Simulation summary

Fm-3m NdTe(100) on P63/mmc WS2(0001) was studied in r2SCAN+rVV10, where its shortest film–substrate distance equals 2.89 Å and its dipole potential step across the interface equals -1.48 eV.
Ru(0001) on an InGaZnO$_{4}$(11$\bar{2}$0) substrate was studied in r2SCAN+rVV10, where its shortest film–substrate distance equals 2.11 Å and its dipole potential step across the interface equals 0.856 eV.
AuSn(0001) on a GdNbO$_{4}$(010) substrate was studied in r2SCAN+rVV10, where its shortest film–substrate distance equals 2.28 Å and its dipole potential step across the interface equals -0.0555 eV.
Cu(111) on a CuGaS$_{2}$(101) substrate was studied in r2SCAN+rVV10, where its shortest film–substrate distance equals 2.25 Å and its dipole potential step across the interface equals -0.0294 eV.